DFT results

Task: estimate the optB88-vdW//r²SCAN+rVV10 result for the reaction MoF6 → MoF5* + F* at a full inhibitor layer of bis(dimethylamino)dimethylsilane (bound by SiMe2(NMe2)2 + H* → SiC4H12N* + C2H7N; 1.8 per nm²) on amorphous Al2O3 with 7.2 OH per nm² (1.11 nm² cell) (remark: not checked against measurements; in the adsorbed product the ligand only bridges to the surface; one patch of a glass that a learned potential made; other bonds change too; the slab has a lower form).
Answer: reaction energy (from the separated reactants to the adsorbed products) -2.25 eV

Task: estimate the HSE06-D3(BJ)//r²SCAN+rVV10 with a ωB97M-V cluster correction result for the etch step (*O)3Si(OH) + HCOOH(g) → (*O)2Si(OCHO)(OH) + *OH (HCOOH breaking the Si-O back bond) on amorphous SiO2 with 4.1 OH per nm² (at the Si that starts bonded to O at 1.59, O at 1.62, O at 1.64 and O at 1.65 Å, whose 1.62 Å bond breaks, 1.45 nm² cell) (remark: not checked against measurements; one patch of a glass that a learned potential made; one site of one small amorphous model; the surface is metastable, as it has a lower form).
Answer: adsorption energy before reaction (negative if bound) -0.90 eV and reaction energy (from the separated reactants to the product) 0.43 eV

Q: What does scalar-relativistic Hartree-Fock give for a free pair of neutral nitrogen and vanadium atoms (different orbitals for different spins, lowest state found) (remark: unlike r2SCAN's)?
A: The net number of unpaired spins (0.4 Å apart) is 2 and the net number of unpaired spins (0.6 Å apart) is 4.

Q: What does binary-encounter-Bethe (BEB) theory on Hartree-Fock orbitals with an ωB97M-V threshold give for gaseous CrCl3 (name: chromium trichloride) (remark: not checked against measurements; its ionization threshold is unsure; Hartree-Fock's electronic state may differ from DFT's)?
A: The peak total electron-impact ionization cross section is 11.6 Å² and the electron energy at the peak of the ionization cross section is 74 eV.

Q: What does HSE06 on r²SCAN geometries give for an O atom (bonded to 1 In and 2 Ga; 3.81 Å from the defect) at interstitial H (charge -1; as a hydroxyl; nearest metals Ga at 2.3 Å, Ga at 2.8 Å, In at 3.3 Å, In at 3.3 Å and In at 3.6 Å) in amorphous InGaZnO4 (cooled at 270 K/ps) (remark: such values missed their lab check; a learned potential made the glass; metals trap two of the electrons, and in HSE06 such forms are almost never as stable as charge +1)?
A: The quadrupole coupling C_Q of ¹⁷O is 5.55 MHz.

Q: What does rev-vdW-DF2 give for the reaction Ir(Cp)* + H* → Ir* + CpH* on Ir(111) (remark: this method missed its lab check; the saddle is only one stage's, and another may be higher; DFT didn't follow the whole path)?
A: The activation barrier from the separately adsorbed reactants is 2.45 eV.

Q: What does r²SCAN on r²SCAN+rVV10 geometries give for the reaction Si-OH + HF → Si-F + H2O of one molecule with one Si-OH bond in amorphous SiO2 with one OH group per six Si atoms (Si36O75H6 model) (at a representative 1.61 Å Si–O bond, with the attacked Si coordinated by 4 O, and the leaving O by 1 H and 1 Si at 127° to that bond) (remark: not checked against measurements; the glass is a bond-switching model)?
A: The energy of the molecule beside the bond before it reacts (relative to the free gas and the empty glass) is -0.41 eV.

Q: What does RPBE give for the (411)-twinned interface between two C11b MoSi2 crystals (remark: not checked against measurements; may not be converged; the cut leaves faces that lie above the crystal's plain ones)?
A: The work of separation is 3.02 J/m².